First-principles data

At the r²SCAN level, the (010) surface of orthorhombic CaV₄O₆ in Cmcm, No. 63 (terminated by 2 O over O) shows a μ_loc (topmost V atoms) of 1.48 Bohr magnetons.
According to HSE, the complex formed by an aluminum-on-zinc substitution and a sulfur monovacancy in sphalerite (zinc(II) sulfide) has a pair binding energy ((Al(Zn)-V(S)) (q = +3) formed from Al(Zn) (q = +1) + V(S) (q = +2), > 0 is attractive) of -1.57 eV, a pair binding energy ((Al(Zn)-V(S)) (q = +1) formed from Al(Zn) (q = +1) + V(S) (q = 0), > 0 is attractive) of -0.28 eV and a pair binding energy ((Al(Zn)-V(S)) (q = -1) formed from Al(Zn) (q = +1) + V(S) (q = -2), > 0 is attractive) of 0.91 eV.
At the r²SCAN level, electron self-trapping in tetragonal BaPt₂S₃ in P4₁2₁2, No. 92 (remark: no self-trapped carrier was found) shows an E_ST of 0.00 eV.
At the r²SCAN level, monoclinic Ti₅MoC₆ in C2/m, No. 12 shows a V/N of 10.1 Å3/atom.
According to r²SCAN+rVV10 with HSE06 band edges, Sm on Mo's site in 3R-MoSeS in R3m (in the growth that favours it most) (remark: further charges may be stable) has a formation energy in the -1 charge state with the Fermi level at the valence band maximum of 4.52 eV.
According to r²SCAN, the (101) surface of tetragonal CmSi₂ in I4₁/amd, No. 141 (terminated by Cm over Si) has a workfunction of 2.73 eV.
According to r²SCAN+rVV10 with HSE06 band edges, a bromine monovacancy in trigonal LiCaYBr₆ in P3̄1c, No. 163 has a number of unpaired electrons per defect of charge +1 of 0.00, a number of unpaired electrons per defect of charge 0 of 1 and a number of unpaired electrons per defect of charge -1 of 0.00.
According to r²SCAN+rVV10 with HSE06 band edges, a lithium-on-mercury substitution in tetragonal HgCd₃Te₄ in I4̄2m, No. 121 has an acceptor ionization energy (0/1−) of 0.04 eV and a (0/1−) thermodynamic transition level below the conduction band edge of 1.11 eV.